Simulation summary

[HISS] α-aluminum(III) oxide, bromine-on-oxygen substitution, N↑ − N↓ equivalent to 1 μB at q = +2 and 0 μB at q = +1, higher-lying local minimum at q = +1 (remark: one charge is never the lowest (negative U); from an extrapolated curve; such barriers missed their lab check, and real ones can be far lower): classical barrier for hole capture at charge state +1 (configuration-coordinate diagram) = 0.01 eV
[HSE06 on r²SCAN geometries] amorphous InGaZnO4, O atom (bonded to 2 In and 1 Ga; 3.45 Å from the defect) at an O vacancy holding one H (charge -1; as H on metal; the missing O was bonded to 2 In and 1 Zn; nearest metals In at 1.9 Å, Zn at 2.2 Å, In at 2.2 Å, Ga at 3.3 Å and Ga at 3.6 Å) (remark: such values missed their lab check; a learned potential made the glass; it may ionize in a larger cell; metals trap two of the electrons, and in HSE06 such forms are almost never as stable as charge +1; includes a lasting rearrangement of the glass): ¹⁷O C_Q = 5.57 MHz
[harmonic transition-state theory on r²SCAN+rVV10//rev-vdW-DF2] the reaction Ru(tmm)* + O* → Ru(CH2C(CH)CH2)* + OH* on Ru(10-15), tmm: trimethylenemethane (remark: the same calculation in rev-vdW-DF2 missed its lab check on barriers): log10 of the site-normalized forward rate constant in s⁻¹ at unit coverages, 200 °C = -5.9, log10 of the site-normalized forward rate constant in s⁻¹ at unit coverages, 300 °C = -2.7, log10 of the site-normalized forward rate constant in s⁻¹ at unit coverages, 400 °C = -0.4, 300 °C reverse rate constant per site at unit coverages, log10(k/s⁻¹) = -0.9
[PBEsol ΔSCF on r²SCAN+rVV10 geometries] non-crystalline SiO2 carrying 4.1 OH per nm² of surface, Al atom (bonded to O and 2 C, and to O of the surface) of intact adsorbed AlMe2(OiPr), adsorbed at an areal density of 0.69/nm² (remark: not checked against measurements; one small patch, and a learned potential made the glass; the surface is metastable, as it has a lower form; at best metastable, as a reacted form is lower): Al 2p3/2 XPS chemical shift with respect to Al bound to O and 2 C in gas-phase dimethylaluminium isopropoxide = -0.33 eV
[r²SCAN molecular dynamics] structurally rearranged amorphous Si3N4 surface bearing NH2 and NH groups, recoil ejection of NH from the surface, one run with NH recoiling as a unit at an initial 10.53 eV along the outward normal, bound to the surface by 2 N–Si bonds, its N starting 2.12 Å below the uppermost atom, 1.16 nm² supercell at 0 K (remark: a learned potential made the glass): maximum retarding force on the recoiling NH fragment = 5.78 eV/Å, outward normal displacement Δz of NH at the force maximum = 0.8 Å, θ of ejected NH (from the normal, on clearing the surface) = 32 degrees, lateral KE of the ejected NH as it comes clear = 0.32 eV, rotational and vibrational kinetic energy of NH on leaving the surface = 0.05 eV, E_kin of the slab at the instant the ejected NH clears the surface = 1.00 eV
[PBE0-D3(BJ) on r²SCAN+rVV10 geometries] a-SiO2 with OH:Si = 1:6 (Si36O75H6 cell), reaction Si-OH + H2 → Si-H + H2O of one molecule with one Si-OH bond, for cleavage of one 1.6 Å bond chosen for its low final-state energy, with attack on Si bound to 4 O and the leaving-group O joining 1 H and 1 Si at 118° (remark: the glass is a bond-switching model): calculated Γ-point band gap of the cell before the molecule is introduced = 8.08 eV, calculated Γ-point electronic gap of the cell in the initial state (molecule in place, not yet reacted) = 8.13 eV, calculated Γ-point band gap of the product supercell = 8.18 eV
[HSE06 on r²SCAN geometries] indium mononitride in P63mc, substitutional Sn on the In site at the (10-10) IDB*, net charge +1 e (remark: not checked against measurements): E_seg at the site nearest the fault plane, negative for binding = 0.031 eV, segregation energy at the lowest-energy site near the fault (negative = bound) = -0.094 eV
[hybrid DFT (HSE06)] wurtzite AlN with Lu on 50% of the cation sites, stress-free, one quasi-random Al24Lu24N48 cell (remark: the same calculation in r2SCAN+rVV10 missed its lab check): kt² = 26.5 %
[hybrid DFT (HSE06)] SnPtCa in Pnma, DFT-r2SCAN optimised structure, b_0 < a_0 < c_0: ballistic conductance per unit area across the (001) plane = 0.375 ×10¹⁵ S/m², ballistic conductance per unit area across the (100) plane = 0.261 ×10¹⁵ S/m², ballistic conductance per unit area across the (010) plane = 0.397 ×10¹⁵ S/m², ballistic conductance per unit area across the (110) plane = 0.363 ×10¹⁵ S/m², ballistic conductance per unit area across the (101) plane = 0.344 ×10¹⁵ S/m², ballistic conductance per unit area across the (011) plane = 0.412 ×10¹⁵ S/m²
[scalar-relativistic PBE0] isolated neutral K–As atom pair, lowest-energy state found, with respect to the isolated atoms (remark: not checked against measurements): interaction energy at a separation of 0.5 Å = 1185.5 eV, interaction energy at a separation of 0.6 Å = 650.8 eV, interaction energy at a separation of 0.7 Å = 392.3 eV, interaction energy at a separation of 0.8 Å = 253.9 eV, interaction energy at a separation of 0.9 Å = 168.7 eV, interaction energy at a separation of 1 Å = 112.4 eV
[rev-vdW-DF2] Mo(cyclo[CCHCHCHCHCH])(C6H6) adsorbed on Mo(110) precovered with 11.4 O per nm², 1.75 nm² cell (remark: the layer rearranges into a higher form than its reference, and a lower one may exist; the layer has a lower arrangement that the search missed): q_ads (Bader) = 0.26 e, adsorption-induced work function change = -1.33 eV, highest-frequency harmonic mode of the adsorbate = 3129 cm⁻¹
[DFT (PBEsol)] MnP-type NiSi in Pnma, Ru on Ni's site (remark: not checked against measurements): change in defect formation energy at -1.5% volumetric strain under hydrostatic deformation = 94 meV, change in defect formation energy at +1.5% volumetric strain under hydrostatic deformation = -89 meV, strain-induced change in formation energy, (001) biaxial strain of -2% = 1 meV, strain-induced change in formation energy, (001) biaxial strain of +2% = -20 meV, ΔE^f (σ ∥ [100], ε = -1%) = 34 meV, ΔE^f (σ ∥ [100], ε = +1%) = -34 meV
[DD-RSH-CAM] ZB gallium monoarsenide, gold-on-gallium substitution (remark: spin-orbit coupling matters here, and is left out; may be too deep; less sure for a partly filled d or f shell): acceptor ionization energy (0/-) = 0.56 eV, E_c − ε(0/-) = 1.02 eV, ε(-/2-) − E_v = 0.85 eV, E_c − ε(-/2-) = 0.72 eV; vs expt.: GaAs (F-43m): defect level above the valence band 0.397 eV (for Au, acceptor, substitutional, DLTS), defect level above the valence band 0.05 eV (for Au, acceptor, Hall effect)
[r²SCAN-D4//ωB97X-D3(BJ)] the gas-phase ion-pair formation e⁻ + GeMe3(tBu) → GeMe2(tBu)⁺ + CH3⁻ + e⁻ (remark: not checked against measurements): minimum energy thermochemically required for the reaction at 0 K = 9.47 eV
[transition-state theory on rev-vdW-DF2//r²SCAN+rVV10] pristine Cu(100), reaction HfCl4 → HfCl3* + Cl* at a full inhibitor layer of (dimethylamino)trimethylsilane (bound by SiMe3(NMe2) → SiC5H14N* + ½ H2; 2.0 per nm²), less one molecule per cell,, 10 Pa gas pressure, 1.01 nm² cell (remark: not checked against measurements; with estimated vibrations): k_B T² d ln k/dT for the reaction from the adsorbed state at 250 °C = 0.34 eV, log10 of the rate constant from the adsorbed state in s⁻¹ at 250 °C = 9.9, log10 of the backward rate constant (s⁻¹) at 250 °C = 12.1, log10 of the site-normalised forward rate (s⁻¹) at 250 °C, reverse step neglected = 4.1
[r²SCAN with HSE06 band edges] GeSi3 in P-4m2, bismuth-on-germanium substitution, atomically ordered alloy (remark: spin-orbit coupling matters here, and is left out; may be too deep; only probably shallow; this method missed its lab check): ε(+/0) − E_v = 0.85 eV, donor ionization energy (+/0) = 0.08 eV
[harmonic transition-state theory on RPBE//rev-vdW-DF2] *CH2CH → *CH2C + *H over Ni(111): log10 of the forward rate coefficient in s⁻¹ at 200 °C = 10.4, log10 of the forward rate coefficient in s⁻¹ at 300 °C = 10.9, log10 of the forward rate coefficient in s⁻¹ at 400 °C = 11.3, 300 °C reverse rate constant per site at unit coverages, log10(k/s⁻¹) = 7.6
[HSE06 (partly with r²SCAN force constants) + T-matrix and Boltzmann transport] bixbyite diindium trioxide, sodium-on-indium substitution, In site with C2 symmetry, neutral charge state, defect concentration 1 × 10²⁰ cm⁻³ (remark: the same calculation in r2SCAN missed its lab check): phonon thermal conductivity at room temperature with the defect's mass mismatch but unchanged force constants = 12.3 W m-1 K-1, LTC at room temperature with the defect modelled solely by changes in interatomic force constants = 10.4 W m-1 K-1
[hybrid DFT (HSE06)] monoclinic-phase (001) HfO2 on top of a-SiO2, O atom (bonded to 2 Si at 1.63 to 1.64 Å with an angle of 142°; 5.1 Å into the amorphous SiO2 from the interface) in a stack (remark: one small model of the interface): oxygen partial atomic charge (IAO scheme, ground state) = -0.91 e
[LAK on r²SCAN geometries] amorphous In-Ga-Zn oxide (In:Ga:Zn = 3:2:1), O atom (bonded to 3 In and 1 Ga at 1.88 to 2.35 Å), defect-free, quenched sample 1 (remark: such values missed their lab check; a learned potential made the glass): ¹⁷O C_Q = 1.56 MHz
[RPBE on r²SCAN+rVV10 geometries] single Cu atom on freestanding graphene containing a C monovacancy at 4% biaxial tension (remark: not checked against measurements; leaving the opening costs more): barrier to cross the sheet from its landing position = 0.70 eV
[ωB97M-V/C-PCM//B3LYP-D4] the aqueous cleavage of the Ge-Ge bond of GeH2(GeH3)-GeH3 (a cluster model of germanium) by NH3, 3 further explicit waters, etchant at 1 mol/L, direct path with no adduct (remark: this method missed its lab check; the change with temperature is unreliable; ωB97M-V's barriers for Ge and SiGe are far above those from measured etch rates): log10 of the reaction rate per bond in 1/s from the Eyring equation at 80 °C with 1 M etchant = -12.8
[r²SCAN+rVV10] a free-standing (100) film of 8 cation layers cut from body-centred tetragonal (P42/mnm) AlN, indexed on a 5.3 × 5.3 × 3.1 Å cell, bare (remark: the same calculation in HSE06 missed its lab check; the k-mesh can miss a band edge): ionisation energy from the bulk band edge (mean of both faces) = 6.22 eV
[r²SCAN on r²SCAN+rVV10 geometries] hydrogenated a-SiC containing 42 atom % H (Si40C44H60 supercell), one N2 molecule, at the bottleneck of one simulation cell, centered 1.39 Å from the nearest atom of the unperturbed glass, shortest guest–host contact N···H 2.11 Å (remark: not checked against measurements; the glass is a bond-switching model): permeation energy barrier ΔE_perm (top of the easiest pathway through the glass, with the free gas as zero) = 1.32 eV, diffusion energy barrier ΔE_diff (top of the easiest pathway through the glass, with the lowest-energy site as zero) = 1.25 eV
[TASK on r²SCAN+rVV10 geometries] ferroelectric t-PbTiO3(001) (P4mm) between (001)-oriented platinum plates with no voltage across them, 17 cation planes thick, ending in PbO, fcc Pt strained to fit the film, single domain, with Ba in place of all the outermost cations at its top interface, polarized away from the top interface (remark: the same calculation in HSE06 missed its lab check; an interface reacted): electron injection barrier at the electrode from which the polarization points away = 1.88 eV, electron barrier height for polarization directed toward the interface = 1.14 eV, Φ_p (P pointing away from the interface) = 0.66 eV, hole barrier Φ_h at the interface with positive bound polarization charge = 1.40 eV
[r²SCAN+rVV10 with PBEsol's Born charges and ε∞] Ruddlesden-Popper Ba3Zr2O7, (001) film at 0% biaxial strain, space group I4/mmm, the ideal Ruddlesden-Popper cell's axes a ≤ b, single domain at 0 K and fixed strain (remark: not checked against measurements; functionals give different space groups): mean static relative permittivity = 36.2, static dielectric constant perpendicular to the film = 23.8, static relative permittivity along the a axis = 42.4, static dielectric constant along b = 42.4, c-axis static κ = 23.8
[B2GP-PLYP-D3(BJ)//ωB97X-D3(BJ)] the gas-phase ion-pair formation e⁻ + MoCl5(NHMe) → MoCl5⁻ + NHMe⁺ (rearranged) + e⁻ (remark: not checked against measurements): minimum energy thermochemically required for the reaction at 0 K = 3.88 eV
[r²SCAN-D4/SMD//B3LYP-D4] oxidation of the Si–Si bond in the silicon cluster model Si(SiH3)2(OH)-SiH3 by HO2⁻ in aqueous solution, extra explicit H2O: 4, etchant: 1 mol/L, reaction type: multistep oxidation (remark: this method missed its lab check; the change with temperature is unreliable): log10 of the reaction rate per bond in 1/s from the Eyring equation at 80 °C with 1 M etchant = 6.9
[r²SCAN with spin–orbit coupling + Boltzmann transport with a constant mean free path] Al2CuIr in Cmme, geometry optimized at the r²SCAN level, axis convention a < c < b (remark: not checked against measurements): [ρ(B) − ρ(0)]/ρ(0) (orbital, B ⊥ J, mean of three axes, Bλ = 100 T nm) = 0.83 %, [ρ(B) − ρ(0)]/ρ(0) (orbital, B ⊥ J, mean of three axes, Bλ = 1000 T nm) = 43 %, longitudinal orbital magnetoresistance Δρ/ρ at Bℓ = 100 T nm, averaged over three axes = 0.39 %, longitudinal orbital magnetoresistance Δρ/ρ at Bℓ = 1000 T nm, averaged over three axes = 9.6 %
[DFT (r2SCAN)] amorphous Ga2O3, O atom (bonded to 3 Ga; 3.05 Å from the defect) at an O vacancy (charge +2; the missing O was bonded to 3 Ga; nearest metals Ga at 1.9 Å, Ga at 2.1 Å, Ga at 2.3 Å, Ga at 3.0 Å and Ga at 3.1 Å) (remark: such values missed their lab check; a learned potential made the glass; includes a lasting rearrangement of the glass): ¹⁷O C_Q = 6.25 MHz, asymmetry parameter η of the electric field gradient tensor = 0.40
[LAK on r²SCAN geometries] amorphous 1:1:2 indium-gallium-zinc oxide, O atom (bonded to 1 In, 1 Ga and 2 Zn at 1.82 to 2.54 Å), pristine structure from quench run 6 (remark: such values missed their lab check; a learned potential made the glass; the sign means little, as η is near 1): ¹⁷O C_Q = -2.64 MHz
[DFT (LDA)] bilayer of H-WSTe (S-W-Te from the bottom) on WSe2 in AbA AbA stacking, site letters run upward, cations lowercase and anions uppercase, layers constrained to equal in-plane lattice constants (remark: not checked against measurements): relative energy with respect to AbA BcB stacking = 80.96 meV per unit cell, interlayer distance between facing atomic planes = 3.706 Å, out-of-plane potential difference (top minus bottom, in vacuum) = 1324.5 mV